crystal, symmetry, method, permittivity at 633 nm (ε1), permittivity at 633 nm (ε2)
Y2Ir5Ga4, Fmmm, r2SCAN, 0.04, 15
Ca2Au6Si3, P-62m, r2SCAN, -7.3, 20
Hf2MnSi2, P4/mbm, r2SCAN, 3.4, 20
Ca2As2Te, I4/mmm, r2SCAN+rVV10, -3.2, 1.5
Ni6IrZn, P4/mmm, r2SCAN, -14, 26
Hf3CSb, Cmcm, r2SCAN, 1.2, 17
UCr2Si2, I4/mmm, r2SCAN, 7.5, 23
LuCuSn, P6_3mc, r2SCAN, 22, 35
Fe3InGe2, P6/mmm, r2SCAN, 5.6, 24
ZnTi2Se4, Fd-3m, r2SCAN, 10, 2.7
Zr4As3P, R-3m, r2SCAN, 1.8, 11
ScPdAgZn, F-43m, r2SCAN, -5.2, 3.4